Simulation summary

Task: estimate the transition-state theory on HSE06-D3(BJ)//r2SCAN+rVV10 result for the reaction Mo(C6H6)2 → Mo(C6H6)* + C6H6 on a-SiO$_2$ (4.1 OH/nm²) (cell footprint 1.45 nm², gas pressure set to 10 Pa) (remark: r2SCAN+rVV10 missed its lab check on sticking probabilities; a lower path may exist; a structure isn't fully relaxed; one patch of a glass that a learned potential made; the adsorbed product is no minimum; the products lie above the transition state; the slab has a lower form; with estimated vibrations).
Answer: log10 of the net rate per site in s⁻¹ at 150 °C, ignoring competing reactions -21.7, log10 of the net rate per site in s⁻¹ at 250 °C, ignoring competing reactions -16.9, log10 of the net rate per site in s⁻¹ at 350 °C, ignoring competing reactions -13.7 and log10 of the net rate per site in s⁻¹ at 450 °C, ignoring competing reactions -11.4

Task: estimate the transition-state theory on optB88-vdW//r2SCAN+rVV10 result for the reaction Ru(dmpd)2 → C14H21Ru* + H* (by C-H scission; Ru(dmpd)2 = bis(2,4-dimethylpentadienyl)ruthenium) at a full inhibitor layer of (dimethylamino)trimethylsilane (bound by SiMe3(NMe2) → SiC5H14N* + ½ H2; 1.9 per nm²) on bare Ru(0001) (1.57 nm² cell, gas at 10 Pa) (remark: not checked against measurements; an unconfirmed saddle; assumes that the H is carried off; the inhibitors move aside, over an unknown barrier; with estimated vibrations).
Answer: log10 of the net rate per site in s⁻¹ at 150 °C, ignoring competing reactions -9.1, log10 of the net rate per site in s⁻¹ at 250 °C, ignoring competing reactions -7.9 and log10 of the net rate per site in s⁻¹ at 350 °C, ignoring competing reactions -7.0

Q: What does transition-state theory on optB88-vdW//r2SCAN+rVV10 give for the reaction Ru(tmm)(CO)3 → Ru(tmm)(CO)2* + CO (Ru(tmm)(CO)3 = tricarbonyl(trimethylenemethane)ruthenium) at a full inhibitor layer of butanoic acid (bound by nPrCOOH + NH2* → C4H7O2* + NH3; 4.3 per nm²), less one molecule per cell, on NH$_2$/NH-terminated amorphous Si$_3$N$_4$ (4.3 NH$_2$/nm², 4.3 NH/nm²) (cell footprint 1.16 nm², gas pressure set to 10 Pa) (remark: not checked against measurements; its edge-sharing tetrahedra may be unusually reactive; one patch of a glass that a learned potential made; the slab has a lower form; with estimated vibrations)?
A: The log10 of the net rate per site in s⁻¹ at 150 °C, ignoring competing reactions is -16.9, the log10 of the net rate per site in s⁻¹ at 250 °C, ignoring competing reactions is -13.7 and the log10 of the net rate per site in s⁻¹ at 350 °C, ignoring competing reactions is -11.5.

Task: estimate the transition-state theory on r2SCAN+rVV10 result for the reaction O-H* + HfCp(NMe2)3 → O-Hf(C5H5)(NMe2)2* + HNMe2 (HfCp(NMe2)3 = (cyclopentadienyl)tris(dimethylamido)hafnium) at a full inhibitor layer of aniline (bound by aniline + OH* → C6H6N* + H2O; 4.2 per nm²), less one molecule per cell, on amorphous HfO2 with 6.7 OH per nm² (1.19 nm² cell, gas at 10 Pa) (remark: not checked against measurements; a surface atom is drawn up, over an unknown barrier; an unconfirmed saddle; one patch of a glass that a learned potential made; with estimated vibrations).
Answer: log10 of the net rate per site in s⁻¹ at 150 °C, ignoring competing reactions -15.6, log10 of the net rate per site in s⁻¹ at 250 °C, ignoring competing reactions -13.5 and log10 of the net rate per site in s⁻¹ at 350 °C, ignoring competing reactions -12.2